Within r²SCAN, substitutional Be solute on the Ga site at a coherent (111) twin boundary in gallium antimonide (F-43m) (ortho-twin, in the -1 charge state) (remark: not checked against measurements) is found to have a segregation energy (on the site nearest the fault plane, negative if bound, from the side of the polar fault on which the guest's energy is lower) of 0.039 eV and a segregation energy (on the lowest site near the fault, negative if bound, from the side of the polar fault on which the guest's energy is lower) of 0.008 eV.

Within r²SCAN+rVV10, a C atom (in CH3Cl3W; bonded to 3 H and W) of the adsorbed product of the step O-WCl4* + AlMe3 → O-WMeCl3* + AlMe2Cl (earlier: WCl5 binds at O-H and loses Cl as HCl) on hydroxylated α-cristobalite SiO2(101) (single silanols, 4.9 OH/nm²) (at a coverage of 0.61/nm²) (remark: the product may have lower forms) is found to have a shortest bond length C-H of 1.09 Å, a longest bond length C-H of 1.10 Å, a bond length C-W of 2.08 Å and a height above the adsorbate-free surface's top heavy atom of 2.6 Å.